## Ge1 N8 Pb3 Si2 (Pm)
DFT-LDA results
remark: doubtful: it includes the strain energy of another functional's geometry
formation energy: 0.03 eV per atom